First-principles data

rhombohedral Ag2TeCl6 (R-3, no. 148), R3 configuration, 67% heteroatomic pairs; r2SCAN+D3(BJ); density ρ 4.112 g/cm3; nearest-neighbor distance averaged over all atoms 2.579 Å